{"compound": "glassy Ga2O3", "system": "Ga atom (bonded to 4 O; 3.24 Å from the defect) at an O vacancy holding one H (charge -1; as H on metal; the missing O was bonded to 3 Ga; nearest metals Ga at 1.9 Å, Ga at 1.9 Å, Ga at 2.0 Å, Ga at 2.6 Å and Ga at 3.2 Å)", "method": "HSE06 on r²SCAN geometries", "remark": "such values missed their lab check; a learned potential made the glass; metals trap two of the electrons", "⁷¹Ga quadrupole coupling C_Q (eQV_zz/h) [MHz]": 7.2}
{"compound": "amorphous Ga-Zn-O with Ga:Zn = 5:1", "system": "Ga atom (bonded to 4 O at 1.80 to 1.88 Å) (the lower in coupling of 2 such), defect-free, quenched sample 4", "method": "HSE06 on r²SCAN geometries", "remark": "such values missed their lab check; a learned potential made the glass", "⁷¹Ga quadrupole coupling C_Q (eQV_zz/h) [MHz]": 14.0}
{"compound": "amorphous In-Ga oxide (In:Ga = 1:2)", "system": "Ga atom (bonded to 4 O; 3.72 Å from the defect) at interstitial H (charge +1; as a hydroxyl; nearest metals Ga at 2.5 Å, Ga at 2.7 Å, Ga at 2.7 Å, In at 2.7 Å and Ga at 3.3 Å)", "method": "HSE06 on r²SCAN geometries", "remark": "such values missed their lab check; a learned potential made the glass", "⁷¹Ga quadrupole coupling C_Q (eQV_zz/h) [MHz]": -19.7}
{"compound": "amorphous Ga-Zn-O with Ga:Zn = 1:2", "system": "Ga atom (bonded to 4 O; 3.89 Å from the defect) at an O vacancy holding two H (charge 0; as two H on metals; the missing O was bonded to 1 Ga and 3 Zn; nearest metals Ga at 1.7 Å, Zn at 2.2 Å, Zn at 2.4 Å, Zn at 2.5 Å and Zn at 3.3 Å)", "method": "r²SCAN", "remark": "such values missed their lab check; a learned potential made the glass; includes a lasting rearrangement of the glass", "⁷¹Ga quadrupole coupling C_Q (eQV_zz/h) [MHz]": 14.7, "EFG asymmetry parameter η": 0.87}
{"compound": "amorphous In-Ga-Zn oxide (In:Ga:Zn = 1:2:1)", "system": "Ga atom (bonded to 4 O at 1.82 to 1.88 Å) (the higher in coupling of 2 such), defect-free, quenched sample 8", "method": "r²SCAN", "remark": "such values missed their lab check; a learned potential made the glass", "⁷¹Ga quadrupole coupling C_Q (eQV_zz/h) [MHz]": 20.6, "EFG asymmetry parameter η": 0.02}
{"compound": "amorphous Ga-Zn-O with Ga:Zn = 1:1", "system": "Ga atom (bonded to 5 O at 1.86 to 2.11 Å), defect-free, quenched sample 7", "method": "r²SCAN", "remark": "such values missed their lab check; a learned potential made the glass", "⁷¹Ga quadrupole coupling C_Q (eQV_zz/h) [MHz]": 16.8, "EFG asymmetry parameter η": 0.73}
{"compound": "amorphous In-Ga-O with In:Ga = 1:5", "system": "Ga atom (bonded to 5 O; 3.66 Å from the defect) at an O vacancy holding one H (charge -1; as H on metal; the missing O was bonded to 1 In and 2 Ga; nearest metals Ga at 1.6 Å, Ga at 2.0 Å, In at 2.2 Å, Ga at 3.3 Å and Ga at 3.3 Å)", "method": "HSE06 on r²SCAN geometries", "remark": "such values missed their lab check; a learned potential made the glass; metals trap two of the electrons, and in HSE06 such forms are almost never as stable as charge +1", "⁷¹Ga quadrupole coupling C_Q (eQV_zz/h) [MHz]": -12.8}
{"compound": "amorphous In-Ga-O with In:Ga = 1:1", "system": "Ga atom (neighbours O at 1.81, 1.86 and 1.91 Å; H at 1.54 Å; nearest metal Ga at 2.95 Å; 1.54 Å from the defect) at an O vacancy with one H 3.2 Å away (charge -1; as H on metal; the missing O was bonded to 1 In and 2 Ga; the metals nearest to the vacant site are In at 1.7 Å, Ga at 1.7 Å, Ga at 2.2 Å, Ga at 2.6 Å and Ga at 3.5 Å)", "method": "HSE06 on r²SCAN geometries", "remark": "such values missed their lab check; a learned potential made the glass; metals trap two of the electrons, and in HSE06 such forms are almost never as stable as charge +1; includes a lasting rearrangement of the glass", "⁷¹Ga quadrupole coupling C_Q (eQV_zz/h) [MHz]": -23.9, "EFG asymmetry parameter η": 0.28}
{"compound": "amorphous oxide with a metal composition of In:Ga:Zn = 1:4:1", "system": "Ga atom (bonded to 4 O; 3.21 Å from the defect) at interstitial H (charge -1; as H on metal; nearest metals Ga at 1.6 Å, Zn at 2.7 Å, Ga at 3.1 Å, Ga at 3.2 Å and Zn at 3.3 Å)", "method": "r²SCAN", "remark": "such values missed their lab check; a learned potential made the glass; usually not the lowest form at this charge", "⁷¹Ga quadrupole coupling C_Q (eQV_zz/h) [MHz]": -8.9, "EFG asymmetry parameter η": 0.71}
{"compound": "amorphous In-Ga-O with In:Ga = 2:1", "system": "Ga atom (bonded to 6 O; 3.48 Å from the defect) at an O vacancy holding one H (charge -1; as H on metal; the missing O was bonded to 2 In and 1 Ga; nearest metals Ga at 1.9 Å, In at 2.1 Å, In at 2.3 Å, In at 3.2 Å and Ga at 3.3 Å)", "method": "LAK on r²SCAN geometries", "remark": "such values missed their lab check; a learned potential made the glass; metals trap two of the electrons, and in HSE06 such forms are almost never as stable as charge +1", "⁷¹Ga quadrupole coupling C_Q (eQV_zz/h) [MHz]": 27.1}
{"compound": "amorphous In-Ga-Zn oxide (In:Ga:Zn = 2:3:1)", "system": "Ga atom (bonded to 4 O; 3.41 Å from the defect) at interstitial H (charge -1; as H on metal; nearest metals In at 1.9 Å, In at 1.9 Å, In at 2.8 Å, Ga at 3.0 Å and Ga at 3.1 Å)", "method": "LAK on r²SCAN geometries", "remark": "such values missed their lab check; a learned potential made the glass; usually not the lowest form at this charge; includes a lasting rearrangement of the glass", "⁷¹Ga quadrupole coupling C_Q (eQV_zz/h) [MHz]": -18.2}
{"compound": "amorphous oxide with a metal composition of In:Ga:Zn = 1:3:2", "system": "Ga atom (bonded to 5 O; 3.28 Å from the defect) at an O vacancy with one H 2.6 Å away (charge -1; as H on metal; the missing O was bonded to 1 Ga and 3 Zn; the metals nearest to the vacant site are Ga at 1.5 Å, Zn at 1.7 Å, Zn at 1.8 Å, Zn at 3.0 Å and Ga at 3.3 Å)", "method": "r²SCAN", "remark": "such values missed their lab check; a learned potential made the glass; metals trap two of the electrons, and in HSE06 such forms are almost never as stable as charge +1", "⁷¹Ga quadrupole coupling C_Q (eQV_zz/h) [MHz]": -10.6, "EFG asymmetry parameter η": 0.79}